Calculations on Er3Co2Ge4 in C2/m with DFT (r2SCAN) yield a density of 9.23 g/cm3, an energy above the convex hull of competing phases of 5 meV atom⁻¹ and a total density of states (TDOS) at E_F of 0.46 per eV per atom. Calculations on Y2BC2 (110) in I4/mmm with DFT (PBEsol) yield a work function of 2.76 eV. With DFT (r2SCAN), we obtain for LaYO2(O2) in Cm a density of 5.71 g/cm3, an energy above the convex hull of competing phases of 28 meV atom⁻¹ and a cohesive energy per atom of 6.39 eV/atom. Calculations on GaCu3Te4 in Pmn21 with r2SCAN+rVV10 yield a V/N of 25.7 Å^3/atom.